DFT results

tetragonal Ni4Fe5Mn(110) surface (P4mm), 3.4-Å-thick slab / PBEsol / nearest-neighbor distance averaged over all atoms 2.406 Å / vertical distance between the film's topmost and bottommost nuclei 2.095 Å / closest atom–atom distance 2.346 Å
tetragonal CuAg(101) surface (P4/nmm), 8.3-Å-thick slab / r2SCAN / nearest-neighbor distance averaged over all atoms 2.581 Å / vertical distance between the film's topmost and bottommost nuclei 7.332 Å / closest atom–atom distance 2.393 Å
Y4CuZn2Ga (R-3m), (11-20) surface, 12.4 Å film / r2SCAN / nearest-neighbor distance averaged over all atoms 2.966 Å / vertical distance between the film's topmost and bottommost nuclei 10.04 Å / closest atom–atom distance 2.797 Å
Sc2Hf3N4 (P-3m1), (10-10) surface, 11.0 Å film / r2SCAN / nearest-neighbor distance averaged over all atoms 2.161 Å / vertical distance between the film's topmost and bottommost nuclei 9.854 Å / closest atom–atom distance 2.004 Å
orthorhombic Ga2NiY(001) surface (Cmcm), 6.6-Å-thick slab / r2SCAN / nearest-neighbor distance averaged over all atoms 2.500 Å / vertical distance between the film's topmost and bottommost nuclei 5.548 Å / closest atom–atom distance 2.398 Å
Ba6Mg2In (Fmmm), (100) surface, 6.1 Å film / r2SCAN / nearest-neighbor distance averaged over all atoms 3.552 Å / vertical distance between the film's topmost and bottommost nuclei 3.172 Å / closest atom–atom distance 3.459 Å
orthorhombic SnCaBa(010) surface (Pnma), 10.5-Å-thick slab / HSE06 / nearest-neighbor distance averaged over all atoms 3.267 Å / vertical distance between the film's topmost and bottommost nuclei 8.234 Å / closest atom–atom distance 3.088 Å
monoclinic Cd3MgSSe3(010) surface (Cm), 4.2-Å-thick slab / HSE06 / nearest-neighbor distance averaged over all atoms 2.484 Å / vertical distance between the film's topmost and bottommost nuclei 2.748 Å / closest atom–atom distance 2.372 Å
tetragonal CrW2TiN2(110) surface (P4mm), 4.2-Å-thick slab / r2SCAN / nearest-neighbor distance averaged over all atoms 2.072 Å / vertical distance between the film's topmost and bottommost nuclei 2.339 Å / closest atom–atom distance 1.985 Å
orthorhombic AuTa4(001) surface (Fmmm), 11.3-Å-thick slab / r2SCAN / nearest-neighbor distance averaged over all atoms 2.786 Å / vertical distance between the film's topmost and bottommost nuclei 8.873 Å / closest atom–atom distance 2.771 Å
tetragonal RhCs2F4Cl2(100) surface (I4/mmm), 6.9-Å-thick slab / HSE06 / nearest-neighbor distance averaged over all atoms 2.296 Å / vertical distance between the film's topmost and bottommost nuclei 5.962 Å / closest atom–atom distance 1.885 Å
trigonal ZnBeMgTe3(11-20) surface (P3m1), 4.2-Å-thick slab / HSE06 / nearest-neighbor distance averaged over all atoms 2.503 Å / vertical distance between the film's topmost and bottommost nuclei 2.859 Å / closest atom–atom distance 2.361 Å
tetragonal AlIn4PAs4(100) surface (I-4m2), 6.3-Å-thick slab / HSE06 / nearest-neighbor distance averaged over all atoms 2.557 Å / vertical distance between the film's topmost and bottommost nuclei 4.810 Å / closest atom–atom distance 2.450 Å
CsCaI3 (R-3c), (10-10) surface, 5.0 Å film / HSE06 / nearest-neighbor distance averaged over all atoms 3.147 Å / vertical distance between the film's topmost and bottommost nuclei 3.805 Å / closest atom–atom distance 2.950 Å
monoclinic Mo3Nb2(100) surface (C2/m), 12.9-Å-thick slab / r2SCAN / nearest-neighbor distance averaged over all atoms 2.648 Å / vertical distance between the film's topmost and bottommost nuclei 11.40 Å / closest atom–atom distance 2.548 Å
monoclinic AsP (P2_1/m), atomically thin sheet, 3L / r2SCAN+D3(BJ) / nearest-neighbor distance averaged over all atoms 2.320 Å / vertical height h between the lowest and highest atoms 10.76 Å / mean spacing of neighbouring layers 4.659 Å